Simulation summary

Crystal; Symmetry; System; Functional; Result; observed
hexagonal iron monogermanide; P6/mmm; +3% uniaxial strain along [0001]; r²SCAN; net magnetization 1.14 Bohr magnetons per atom; unstrained FeGe (B20, P213): saturation moment per atom 0.5 μB (bulk, field-saturated helimagnet)
SrCuIn3; I4mm; -; GGA-PBEsol; "density of states N(E) averaged over approximately E_F ± 0.2 eV 0.374 states/eV per atom; shear modulus (VRH average) 26.31 GPa; modulus of elasticity (Hill average) 67.93 GPa; stiffness matrix element C11 89.36 GPa; stiffness matrix element C12 24.67 GPa; stiffness matrix element C13 44.99 GPa"; -
BaSrHgP2; Cmc2_1; -; LMBJ; electron band mass 0.28 m_0; -
Al6C3N2; R-3m; -1% uniaxial strain along [1-100]; r²SCAN; "E_strained − E_unstrained 0.823 meV per atom; applied uniaxial stress (σ > 0 for tension) -2.650 GPa"; -